Calculated properties

According to r²SCAN, K6OSSe (space group P3m1) (1 + 1 superlattice) (remark: doubtful) has a harmonic mean of the directional hole effective masses of 1.830 m_0.
According to rev-vdW-DF2, Al2SeSBrCl (space group Pm) (2 + 2 superlattice) (remark: doubtful: two programs disagree under rev-vdW-DF2) has a harmonic mean of the directional hole effective masses of 1.127 m_0.
At the r²SCAN level, lead hafnium oxide (PbHfO3) (space group Amm2) shows a harmonic mean of the directional hole effective masses of 0.590 m_0.
At the PBEsol+D3(BJ) level, AsHSr (space group R3m) shows a harmonic mean of the directional hole effective masses of 0.219 m_0, a G_Hill of 24.71 GPa, an E_Hill of 62.10 GPa, an elastic stiffness c11 of 77.52 GPa, an elastic stiffness c12 of 27.07 GPa and an elastic stiffness c13 of 28.00 GPa.
According to BLYP, LaO8Ta2Y (space group P2) (1 + 1 superlattice) has a harmonic mean of the directional hole effective masses of 2.124 m_0.
According to HLE16, CdMg2SSe3Zn (space group Cm) (1 + 1 superlattice) has a harmonic mean of the directional hole effective masses of 0.769 m_0.
According to GGA-PBEsol, NaSrZnBi (space group F-43m) (remark: doubtful: the gap is so narrow that the bands may be inverted) has a harmonic mean of the directional hole effective masses of 0.209 m_0.
At the r²SCAN level, CdPb2Se3 (space group Immm) shows a harmonic mean of the directional hole effective masses of 0.256 m_0.
At the GGA-PBEsol level, InK2O4Sc (space group P-3m1) (1 + 1 superlattice) shows a harmonic mean of the directional hole effective masses of 1.185 m_0 and a median of the energy distribution of optical transitions of 8.042 eV.
According to GGA-PBEsol, GaNb2O8Sc (space group P2) (1 + 1 superlattice) (remark: doubtful) has a harmonic mean of the directional hole effective masses of 2.158 m_0.
At the MS2 level, Se4SrY2 (space group P2/m) shows a harmonic mean of the directional hole effective masses of 0.585 m_0.
According to r²SCAN, ordered Al0.5In0.5Se (space group Pmmn) (2 + 2 superlattice) has a harmonic mean of the directional hole effective masses of 0.176 m_0.
According to r²SCAN, Cd2Hg2Mg2S4SeTe (space group Cm) (2 + 2 superlattice) has a harmonic mean of the directional hole effective masses of 0.352 m_0.
At the GGA-PBEsol level, Bi2LuO8Y (space group C2) (1 + 1 superlattice) shows a harmonic mean of the directional hole effective masses of 2.627 m_0, a G_Hill of 58.35 GPa, an E_Hill of 153.6 GPa, a maximum zone-centre vibrational frequency of the computational cell of 613.0 cm⁻¹, a Poisson's ratio (Voigt–Reuss–Hill average) of 0.317 and a v_L (polycrystal) of 4.989 km/s.
At the r²SCAN level, Li2RbSeTeTl (space group P4mm) (1 + 1 superlattice) (remark: doubtful) shows a harmonic mean of the directional hole effective masses of 0.563 m_0.
At the PBEsol+D3(BJ) level, B2PSb (space group Pmc21) (remark: doubtful: the gap is so narrow that the bands may be inverted) shows a harmonic mean of the directional hole effective masses of 0.333 m_0.
According to GGA-PBEsol, AsSbSiZn (space group Pc) (2 + 2 superlattice) (remark: doubtful) has a harmonic mean of the directional hole effective masses of 0.121 m_0.
According to r²SCAN, CaCl3Na (space group R3c) has a harmonic mean of the directional hole effective masses of 1.433 m_0.
According to rev-vdW-DF2, LiTlBr4 (space group C2/m) (remark: doubtful) has a harmonic mean of the directional hole effective masses of 0.866 m_0.
At the GLLB-SC level, ordered Si0.5Ge0.5S2 (space group P21) (remark: doubtful) shows a harmonic mean of the directional hole effective masses of 1.862 m_0.
According to TM, zinc-blende ZnSe (space group F-43m) has a harmonic mean of the directional hole effective masses of 0.256 m_0. Measurements on it find a hole mass of 0.6 m_e (zincblende, 300 K).
According to r2SCAN+D4, AsMgPSi (space group I212121) (1 + 1 superlattice) has a harmonic mean of the directional hole effective masses of 0.319 m_0.
According to r²SCAN, CaPbP2 (space group I-42d) has a harmonic mean of the directional hole effective masses of 0.505 m_0.
At the r²SCAN level, AuCsTe (space group Cmcm) shows a harmonic mean of the directional hole effective masses of 0.684 m_0.
According to TPSS, CdCsS3Sc (space group Cmcm) (remark: doubtful) has a harmonic mean of the directional hole effective masses of 0.626 m_0.
According to r2SCAN+D3(BJ), HNbSSe (space group P3m1) (3 + 3 superlattice) has a harmonic mean of the directional hole effective masses of 1.060 m_0, a G_Hill of 36.92 GPa, an E_Hill of 91.15 GPa and a Poisson's ratio (Voigt–Reuss–Hill average) of 0.234.
According to mBJ, HfO6SnZn2 (space group R3) (2 + 2 superlattice) has a harmonic mean of the directional hole effective masses of 2.901 m_0.
According to DFT-LDA, HInSe (space group Pm) (remark: doubtful: it relaxed to a cell whose proportions differ from the given one's by over 8%) has a harmonic mean of the directional hole effective masses of 1.043 m_0.
At the HSE level, AsMgSbSn (space group Cc) shows a harmonic mean of the directional hole effective masses of 0.155 m_0.
At the HSE level, NaSrSb (space group F-43m) shows a harmonic mean of the directional hole effective masses of 2.829 m_0.
At the r²SCAN level, BiRu3SbTi2 (space group R3m) (1 + 1 superlattice) shows a harmonic mean of the directional hole effective masses of 0.593 m_0.
At the r²SCAN level, LiSbSrTe3 (space group P21/m) (remark: doubtful) shows a harmonic mean of the directional hole effective masses of 0.586 m_0.